DFT-r2SCAN run on Fe3CoP4 in Pm finished: density of states within about 0.4 eV of the Fermi energy = 0.341 states/eV per atom, largest local magnetic moment (spin contribution) = 0.689 μ_B
DFT-r2SCAN run on ScZrPSe in R3m finished: density of states within about 0.4 eV of the Fermi energy = 0.321 states/eV per atom
r2SCAN+rVV10 run on Fe2Bi5O12 in P-1, Se-on-O substitution (site 3 of 4), site fraction 1/24 (remark: not the ground state; doubtful: the cells may differ in a second way, such as a distortion that only some of them made, so their differences needn't come from the stated change) finished: density of states within about 0.4 eV of the Fermi energy = 0.107 states/eV per atom, spin polarisation of the electronic states near the Fermi level = -10.25 %, largest local magnetic moment (spin contribution) = 3.168 μ_B
LAK run on Mg2ZrPt3 in P4/mmm, Sc substituting for Zr, 1 in 4 finished: density of states within about 0.4 eV of the Fermi energy = 0.431 states/eV per atom
DFT (LDA) run on In3B3P5As in P3m1, Ge substituting for In (site 2 of 3), 1 in 9 finished: density of states within about 0.4 eV of the Fermi energy = 0.203 states/eV per atom
rev-vdW-DF2 run on Pd2Ge3 in Pnma finished: density of states within about 0.4 eV of the Fermi energy = 0.260 states/eV per atom
DFT-HSE06 run on Pd4Ag in C2/m, Li substituting for Pd (next to 4 Ag and 8 Pd), 1 in 28 finished: density of states within about 0.4 eV of the Fermi energy = 0.904 states/eV per atom
DFT (LDA) run on Ag7Al3 in P-1, Pb-on-Al substitution (next to 12 Ag), site fraction 1/9 finished: density of states within about 0.4 eV of the Fermi energy = 0.273 states/eV per atom
DFT-r2SCAN run on Ba3Pt3Ga in P-1 finished: density of states within about 0.4 eV of the Fermi energy = 0.427 states/eV per atom
BEEF-vdW run on ordered MgYRh2Sn1.5Si0.5 in Cm finished: density of states within about 0.4 eV of the Fermi energy = 0.500 states/eV per atom
r2SCAN+D3(BJ)-ATM run on Pd12Sn3Bi in P4/mmm, neutral Bi antisite on the Sn site (site 1 of 2), 32-atom host supercell finished: density of states within about 0.4 eV of the Fermi energy = 0.352 states/eV per atom
DFT-PBEsol run on La2SnGe2 in P4/mbm, neutral La-on-Sn antisite, 30-atom cell finished: density of states within about 0.4 eV of the Fermi energy = 0.531 states/eV per atom
DFT-HSE06 run on Hf6TiN7 in I4/mmm, C-on-N substitution (site 3 of 4), doped with 14.3% carbon finished: density of states within about 0.4 eV of the Fermi energy = 0.269 states/eV per atom
DFT-r2SCAN run on SrMg4AgZn2 in R-3m, neutral interstitial Zn, 32-atom host supercell finished: density of states within about 0.4 eV of the Fermi energy = 0.396 states/eV per atom
DFT-HSE06 run on Y3AuAl3Si2 in P31m, neutral Si monovacancy, 27-atom host supercell finished: density of states within about 0.4 eV of the Fermi energy = 0.354 states/eV per atom
optB86b-vdW run on CdSiAs2 in P-4m2, neutral Cd vacancy, 32-atom cell finished: density of states within about 0.4 eV of the Fermi energy = 0.270 states/eV per atom
DFT-PBEsol run on La3CeCu2O8 in Amm2 (remark: doubtful) finished: density of states within about 0.4 eV of the Fermi energy = 0.652 states/eV per atom
DFT (LDA) run on MoCrC2 in P-3m1, V substituting for Cr (site 1 of 2), 1 in 8 finished: density of states within about 0.4 eV of the Fermi energy = 0.518 states/eV per atom
BLYP run on Nb2NiSi2 in C2/m finished: density of states within about 0.4 eV of the Fermi energy = 0.359 states/eV per atom
DFT-HSE06 run on TaPtGe in P21/m finished: density of states within about 0.4 eV of the Fermi energy = 0.266 states/eV per atom, arithmetic mean of the Voigt and Reuss shear moduli = 84.71 GPa, E_VRH = 223.0 GPa, isotropic Poisson ratio (VRH) = 0.316, longitudinal sound velocity v_l (polycrystalline) = 4.513 km s⁻¹, aggregate shear-wave velocity V_S = 2.341 km s⁻¹
DFT-PBEsol run on ScPdAuAg in I-4m2 finished: density of states within about 0.4 eV of the Fermi energy = 0.374 states/eV per atom
DFT-r2SCAN run on MoSi2-type Cr2Al, Zn-on-Al substitution, site fraction 1/9 finished: density of states within about 0.4 eV of the Fermi energy = 0.719 states/eV per atom
rSCAN run on PdGa5 in I4/mcm, neutral interstitial N, 24-atom host supercell finished: density of states within about 0.4 eV of the Fermi energy = 0.232 states/eV per atom
DFT-r2SCAN run on YRh2Sn in P6_3/mmc, Sb-on-Sn substitution, site fraction 1/8 finished: density of states within about 0.4 eV of the Fermi energy = 0.697 states/eV per atom